Calculated properties

We ran r2SCAN on Mg₆Zn₅ (C2/m) and found that its reflectivity for light of wavelength 450 nm is 79 %, its reflectivity for light of wavelength 550 nm is 81 %, its reflectivity for light of wavelength 633 nm is 82 % and its reflectivity for light of wavelength 650 nm is 82 %.